DFT results

At the r2SCAN level, Ca₂RhPd₃As₄ [P4̄m2, no. 115] shows a resistivity times mean free path along worst axis of 30.5 ×10⁻¹⁶ Ω m².

At the r2SCAN shifted to the HSE06 gap level, BaP₃ [C2/m, no. 12] shows a refractive index at long wavelengths of 3.03, an electronic permittivity of 9.21, a refractive index at 589 nm of 3.62, a birefringence at long wavelengths of 0.352, a birefringence at 589 nm of 0.490 and an onset of direct absorption at 1 per μm of 1.62 eV.

According to r2SCAN, Zr₆CuO [P1̄, no. 2] has an elastic constant (C44) of 56.5 GPa, an elastic constant (C55) of 46.3 GPa, an elastic constant (C66) of 47.5 GPa, an elastic constant (C14) of -10.2 GPa, an elastic constant (C15) of -7.6 GPa and an elastic constant (C16) of 10.2 GPa.

According to r2SCAN, Sr2IrAgN [P4/mmm] has a reflectance (450 nm) of 44 %, a reflectance (550 nm) of 50 %, a reflectance (633 nm) of 53 % and a reflectance (650 nm) of 53 %.

At the r2SCAN+rVV10 level, Rb₃AcNp₂S₆ [C2/m, no. 12] shows a hole mass (along a) of 1.3 m_e, a hole mass (along b) of 1.3 m_e and a hole mass (normal to the ab plane) of 15 m_e.

According to r2SCAN, YAu₂Al₄ [Pnma, no. 62] has a mean Bader charge (Y) of 1.57 e, a mean Bader charge (Au) of -3.58 e and a mean Bader charge (Al) of 1.40 e.

At the r2SCAN shifted to the HSE06 gap level, LaAgOSe [P4/nmm, no. 129] shows a refractive index at long wavelengths of 2.56, an electronic permittivity of 6.54, a refractive index at 589 nm of 2.79, a birefringence at long wavelengths of 0.023, a birefringence at 589 nm of 0.026 and an onset of direct absorption at 1 per μm of 2.22 eV.

At the r2SCAN level, Tl₂Ca₃O₆ [Pbam, no. 55] shows a shear modulus of 49.2 GPa, a Young's modulus of 129 GPa, a Poisson ratio of 0.31, a density of 6.68 g/cm³, a hydrostatic bulk modulus of 112 GPa and a universal anisotropy index of 0.45.

According to r2SCAN, Pd3Al2 [P63/mmc] has a formation energy of -0.71 eV per atom.

At the r2SCAN+rVV10 level, SnGe₂F₈ [C2/m, no. 12] (remark: elastically unstable) shows an elastic constant (C46) of 8.2 GPa.

According to r2SCAN+rVV10, K₂LiAsI₆ [R3̄, no. 148] has a volume of 36.8 Å³ per atom.

At the r2SCAN level, V3Co [Pm-3n] shows an interband ε2 (0.5 eV) of 99, an interband ε2 (0.75 eV) of 80, an interband ε2 (1 eV) of 64, an interband ε2 (1.25 eV) of 63, an interband ε2 (1.5 eV) of 63 and an interband ε2 (2 eV) of 43.

At the HSE06 level, Sr2ZnSbS5 [Cmc21] shows a calculated band gap with spin-orbit coupling of 0.00 eV.

According to r2SCAN+U, LiScPuCl₆ [P3̄1c, no. 163] has a formation energy of -2.30 eV per atom.

According to r2SCAN, BaLa₂PtO₅ [P4/mbm, no. 127] has a gap slope with pressure of 10.0 meV/GPa, a calculated gap slope with log volume of -1.25 eV, a calculated least direct gap slope with log volume of -1.91 eV and a hydrostatic bulk modulus of 125 GPa.

At the r2SCAN level, ScCu₂Au₈ [C2/m, no. 12] shows an interband ε2 (3 eV) of 11 and an interband ε2 (5 eV) of 6.3.

At the r2SCAN level, LaMg₅Cu₂ [Immm, no. 71] shows a bulk modulus of 51 GPa.

At the r2SCAN+U level, KSrUCl₆ [P3̄1c, no. 163] shows a nearest neighbours (U–Cl) of 2.78 Å, a nearest neighbours (Sr–Cl) of 2.90 Å and a nearest neighbours (K–Cl) of 3.18 Å.

At the r2SCAN+U level, KCrUO₆ [P2₁/c, no. 14] shows a field gradient Vzz (K) of -1.77 ×10²¹ V/m², a field gradient's asymmetry (K) of 0.30, a quadrupole coupling size (K) of 2.58 MHz, a highest NQR line (K) of 1.31 MHz, a field gradient Vzz (Cr) of 10.5 ×10²¹ V/m² and a field gradient's asymmetry (Cr) of 0.09.

At the r2SCAN level, Rb₅Co₂O₄ [P1̄, no. 2] shows a gap slope with pressure of -30.5 meV/GPa, a calculated gap slope with log volume of 0.82 eV, a calculated least direct gap slope with log volume of 0.75 eV, a log moment slope with log volume of 0.17 and a hydrostatic bulk modulus of 27.0 GPa.

At the r2SCAN+U+rVV10 level, MgNiF₆ [R3̄m, no. 166] shows a mean electron effective mass of 2.00 electron masses.

According to r2SCAN, YPtSi [I41md] has a permittivity at 633 nm (ε1) of -7.1 and a permittivity at 633 nm (ε2) of 13.

According to r2SCAN+rVV10, Rb₃CeY₂S₆ [C2/m, no. 12] has a calculated band gap of 0.76 eV.

At the r2SCAN level, LaPdGeSi₂ [I4mm, no. 107] shows a colour CIELAB (L*) of 79, a colour CIELAB (a*) of 1, a colour CIELAB (b*) of 1 and a colour CIELAB (C*) of 1.